Calculated properties

r2SCAN predicts that a neutral missing O atom (2-fold site) in Mg2V2O7 (magnesium pyrovanadate) (C2/m, #12) (33-atom cell) has a total spin magnetic moment of the cell of 2 μ_B and a highest spin magnetic moment among all atomic sites of 0.658 μ_B. r²SCAN+SOC gives neutral antisite La on the Y sublattice in LaYBC2 (I4mm, #107) (25-atom cell, from the pure elements) a defect formation energy of 0.11 eV. EAM (force field) gives Pd4PtAg3 (Pm, #6) a K_0 of 159 GPa. PBEsol+DMFT gives a neutral Fe vacancy in Cr2FeGaN (P4/mmm) (30-atom cell) a largest screened d-shell local moment in the paramagnetic phase of 2.596 μ_B and a maximum equal-time d-shell moment of 3.107 μ_B. HSE06 gives a (110)-oriented surface of Sc4CoNi3 (P4/mmm, #123) (6.6 Å film) a density of electronic states g(E) within roughly 0.2 eV on either side of the Fermi level of 0.416 states/eV per atom, a spin polarization around the Fermi energy of -0.25 % and a highest spin magnetic moment among all atomic sites of 1.628 μ_B. optB88-vdW predicts that neutral antisite Mg on the Pd sublattice in Mg3Pd (P6_3cm, #185) (24-atom cell, Pd-rich) (remark: doubtful: it includes the strain energy of another functional's geometry) has a defect formation energy of 3.02 eV. PBEsol gives a (11-20)-oriented surface of LaAu4AgGa2 (R-3m, #166) (4.4 Å film) a work function φ of 4.17 eV. PBEsol predicts that the (100) surface of Nb6VPd (I4/mmm) (9.1 Å film) has a surface formation energy of 2.33 J m⁻².